Simulation summary

Formula; Space group; Case; Method; Result
BiTa3Nb8O28F4; Cmmm; (010) surface; r²SCAN; surface energy 0.65 J/m2
Ag16Zn8SnSi7O32; P1, #1; -; r2SCANh; calculated band gap 1.76 eV